Within r2SCAN+D3(BJ), a Br atom occupying a Cl lattice site (site 1 of 2) in tetragonal Cl₅FRb₂Re in I4mm, no. 107 (1/20 substitution) is found to have a calculated widest DOS gap near the Fermi level E_F of 1.674 eV and a calculated ε(lowest unoccupied) − ε(highest occupied) of 1.674 eV.